Simulation summary

Calculations on GaAl7P3As4Sb (Pm, monoclinic) with DFT-r2SCAN yield a volume of 23 Å^3/atom. Calculations on BaAuAgSnGe (C2) with optB86b-vdW yield an E_form of -0.5 eV/atom.